Simulation summary

crystal; symmetry; method; electronic permittivity by r2SCAN
orthorhombic Nb2PS10; P21212; r²SCAN; 5.05
orthorhombic barium perchlorate; Fddd; r²SCAN; 2.53
tetragonal BeAg2SiTe4; I-4; r²SCAN; 9.07
wurtz-stannite MgCu2SiSe4; -; r²SCAN; 7.04
triclinic Na3BiO(OH)4·2H2O; P-1; r²SCAN; 2.76
trigonal Ga2K2Sb2O7; P-3m1; r²SCAN; 3.11
monoclinic rubidium tungstate; C2/m; r²SCAN; 2.54
YWN2; P-1; r²SCAN; 21.65